First-principles data

compound; case; functional; remark; axial ⁴⁷Ti hyperfine coupling b (A∥ = a + 2b) [MHz]
GaN; Ti(i), charge +1, spin 3/2, about C3v symmetry, nucleus: Ti with 6 N at 2.18 to 2.38 Å and 6 Ga at 2.34 to 2.56 Å, part of the defect and with the most spin; r2SCAN on HSE06 geometries; "transition-metal guests' couplings missed their lab check; the ground state is unsure; the orbital term is left out, and may be large; in a test radical the isotropic part was over 25% off the all-electron value"; -0.15